Calculated properties

Formula, Symmetry, System, Theory, Remark, Result
MgGa₂SiO₆, P6̄m2, -, GW (G₀W₀@PBE), -, calculated lowest direct band-gap energy E_dir 2.116 eV
titanium disulfide, P3̄m1, +3% biaxial strain in the (0001) plane, GFN1-xTB (tight binding), doubtful: it relaxed to a cell whose proportions differ from the given one's by over 8%, density of electronic states g(E) within roughly 0.2 eV on either side of the Fermi level 0.463 states/eV per atom; mean Fermi speed 0.968 10⁵ m/s; E_strained − E_unstrained 12.32 meV/atom; mean in-plane stress σ∥ (positive = tensile) 3.377 GPa
Al4PAs3, Pmm2, -, PBEsol, -, transverse elastic wave velocity in the polycrystal 3.478 km s⁻¹; elastic-constant Debye temperature TD 409.6 K
germanium antimonide, Pm3̄m, -, PET-OMAD-S (machine-learned potential), -, mean atomic volume 22 A^3/atom
Sr₂TiRuO₆, P4/mmm, -, r²SCAN, -, mean atomic volume 12 A^3/atom
Ti₃VSi₈, Amm2, -1.6% biaxial strain in the (001) plane, PET-OMat-S (machine-learned potential), -, mean atomic volume 14 A^3/atom
BaHf₃O₆, P4/mmm, -, r²SCAN, doubtful: it includes the strain energy of another functional's geometry, E_f -3.0 eV per atom
CuAlTi2O6, R3, -1.5% biaxial strain in the (0001) plane, rev-vdW-DF2, doubtful, reciprocal of the direction-averaged inverse hole effective mass 3.966 m_0
MgCo₂O₃, Imm2, -, SevenNet-0 (machine-learned potential), not the ground state, B0 108 GPa
Cd₂Zn₆S₅Se₃, P3m1, -, PBEsol, -, lattice parameter a 3.927 Å; unit-cell edge length c 26.01 Å; density 4.850 g cm⁻³; avg. NN distance rNN 2.377 Å
B2 ScCd, -, -, PET-OMat-S (machine-learned potential), -, mean atomic volume 22 A^3/atom
CaFe₂Se₄, Fd3̄m, -, PBE, not the ground state, mean atomic volume 22 A^3/atom
Li₂VBiO₆, R3, -, PET-OMAD-S+D3(BJ) (machine-learned potential), -, B0 80 GPa
In₄TeSeS₂, -, "freestanding sheet, +2% uniaxial strain in its plane, at right angles to a shortest lattice vector", PBE, -, reciprocal of the direction-averaged inverse hole effective mass 0.281 m_0; E_strained − E_unstrained 1.596 meV/atom; 2D uniaxial stress σ (positive in tension) 0.898 N/m
GaAlAsSb, R3m, -, rSCAN, -, mean atomic volume 26 A^3/atom
W₄FeNiB₄, C2/m, -, PBEsol, -, lattice parameter a 8.396 Å; lattice parameter b 3.164 Å; unit-cell edge length c 8.387 Å; density 14.63 g cm⁻³; avg. NN distance rNN 2.088 Å; angle between the a and c axes of the conventional cell 114.5 °